Computed values

| Compound | Symmetry | Case | Functional | Result | experiment |
|---|---|---|---|---|---|
| rhombohedral Cu2MgSn3S8 | R-3m | spin-unpolarized | r²SCAN | density 4.47 g/cm³; cohesive energy 3.70 eV/atom | Cu2MgSn3S8 (cubic, Fd-3m): density = 4.49 g/cm³ (powder, calculated from X-ray cell) |
| trigonal Y2O2Se | P-3m1 | - | r²SCAN | density 5.54 g/cm³; energy above competing phases -87 meV/atom; cohesive energy 6.71 eV/atom | - |
| monoclinic Cu2NiMnO4 | P2/m | - | r2SCAN+U | density 5.89 g/cm³; energy above competing phases 11 meV/atom | - |
| tetragonal Cu2HgAlS4 | I-42m | - | r2SCAN+rVV10 | density 5.13 g/cm³; energy above competing phases 31 meV/atom; cohesive energy 3.72 eV/atom; states at Fermi level 0.73 per eV per atom | - |
| monoclinic NaSbBr4 | P2/c | - | r2SCAN+rVV10 | density 3.96 g/cm³; energy above competing phases 50 meV/atom; cohesive energy 2.62 eV/atom | - |
| NiCoO3 | P-1 | - | r2SCAN+U | density 6.02 g/cm³; energy above competing phases 65 meV/atom | - |
| monoclinic Ba3InN | C2/m | - | r2SCAN+rVV10 | density 5.10 g/cm³; energy above competing phases -11 meV/atom; cohesive energy 3.46 eV/atom; states at Fermi level 0.41 per eV per atom | - |
| L12 YAl3 | Pm-3m | - | r²SCAN | density 3.70 g/cm³; cohesive energy 4.17 eV/atom; states at Fermi level 0.275 per eV per atom | YAl3 (phase not stated): density = 3.613 g/cm³ (X-ray density) |
| rock-salt YSb | Fm-3m | - | r2SCAN+rVV10 | density 5.92 g/cm³; cohesive energy 4.97 eV/atom; states at Fermi level 0.111 per eV per atom | density = 5.97 g/cm³ (298 K), cohesive energy = 911 kJ/mol (heats of formation) |
| B2 TmAu | - | - | r²SCAN | density 13.92 g/cm³; states at Fermi level 0.46 per eV per atom | - |
| eta-Mn3N2 | - | - | r²SCAN | density 6.05 g/cm³; energy above competing phases -57 meV/atom; cohesive energy 4.44 eV/atom; states at Fermi level 0.28 per eV per atom | - |
| alpha-MnO2 | - | - | r2SCAN+U | density 4.27 g/cm³; energy above competing phases 8 meV/atom | density = 4.21 g/cm³ (α) |
| monoclinic Ho2O3 | C2/m | - | r²SCAN | density 9.33 g/cm³; energy above competing phases 32 meV/atom | Ho2O3 (Ia-3): density = 8414 kg/m³ |
| cubic LiEr3In4 | Im-3m | - | r2SCAN+rVV10 | density 8.27 g/cm³; energy above competing phases 27 meV/atom; states at Fermi level 0.55 per eV per atom | - |
| A15 Mo3Sn | - | - | r²SCAN | density 10.22 g/cm³; energy above competing phases 55 meV/atom; cohesive energy 4.98 eV/atom; states at Fermi level 0.55 per eV per atom | - |
| AuCu3-type YSn3 | Pm-3m | - | r2SCAN+rVV10 | density 7.24 g/cm³; energy above competing phases 69 meV/atom; cohesive energy 4.14 eV/atom; states at Fermi level 0.60 per eV per atom | - |
| tetragonal TiMnGa2 | I4/mmm | - | r²SCAN | density 6.76 g/cm³; energy above competing phases 113 meV/atom; cohesive energy 3.69 eV/atom; states at Fermi level 0.38 per eV per atom | - |
| hexagonal Mn6Si2B | P-62m | - | r²SCAN | density 6.11 g/cm³; energy above competing phases 37 meV/atom; cohesive energy 4.18 eV/atom; states at Fermi level 0.44 per eV per atom | - |
| orthorhombic LaNi3Rh2 | Cmmm | - | r²SCAN | density 9.45 g/cm³; energy above competing phases 36 meV/atom; cohesive energy 5.12 eV/atom; states at Fermi level 1.00 per eV per atom | - |
| Y4N3 | R-3m | - | PBEsol | density 5.59 g/cm³; energy above competing phases 1 meV/atom; states at Fermi level 0.20 per eV per atom | - |
| trigonal Mg4ZnSe5 | P3m1 | - | r2SCAN+rVV10 | density 3.66 g/cm³; energy above competing phases 27 meV/atom; cohesive energy 3.56 eV/atom | - |
| tetragonal Sc4NiAg3 | P4/mmm | - | r²SCAN | density 6.21 g/cm³; energy above competing phases 11 meV/atom; cohesive energy 3.98 eV/atom; states at Fermi level 0.72 per eV per atom | - |
| trigonal K2Cd3GeP4 | P-3m1 | - | r²SCAN | density 4.07 g/cm³; energy above competing phases 14 meV/atom; cohesive energy 2.59 eV/atom | - |
| orthorhombic Ti3IrO | Cmcm | - | r²SCAN | density 8.71 g/cm³; energy above competing phases 0 meV/atom; cohesive energy 6.40 eV/atom; states at Fermi level 0.66 per eV per atom | - |
| KCuZrTe3 | P21/m | - | r2SCAN+rVV10 | density 5.36 g/cm³; energy above competing phases -29 meV/atom; cohesive energy 4.02 eV/atom | - |
| cubic Zr6Ni23 | Fm-3m | - | r2SCAN+rVV10 | density 8.65 g/cm³; energy above competing phases 39 meV/atom; cohesive energy 5.47 eV/atom; states at Fermi level 0.85 per eV per atom | - |
| tetragonal AgGaTe2 | P-4m2 | - | r2SCAN+rVV10 | density 5.95 g/cm³; energy above competing phases 32 meV/atom; cohesive energy 3.07 eV/atom | AgGaTe2 (I-42d): cohesive energy = 2.81 eV per atom (mass spectrometry); AgGaTe2 (chalcopyrite, I-42d): density = 6.05 g/cm³ (X-ray) |
| orthorhombic Ir2Si | Pnma | - | PBEsol | density 17.12 g/cm³; energy above competing phases 33 meV/atom; states at Fermi level 0.48 per eV per atom | density = 17.066 g/cm³ (X-ray) |
| triclinic Nd8MnCr7O24 | P-1 | - | r2SCAN+U | density 7.00 g/cm³; energy above competing phases 10 meV/atom | - |
| monoclinic PdIn31Sn16Se16 | P2 | - | r2SCAN+rVV10 | density 5.52 g/cm³; energy above competing phases 91 meV/atom; cohesive energy 3.16 eV/atom; states at Fermi level 0.07 per eV per atom | - |
| orthorhombic Dy5CoBi2 | Pnma | - | r2SCAN+rVV10 | density 10.03 g/cm³; states at Fermi level 0.59 per eV per atom | - |
| tetragonal Mg2Ag5Al | P4/mmm | - | r²SCAN | density 7.43 g/cm³; energy above competing phases 3 meV/atom; cohesive energy 2.81 eV/atom; states at Fermi level 0.26 per eV per atom | - |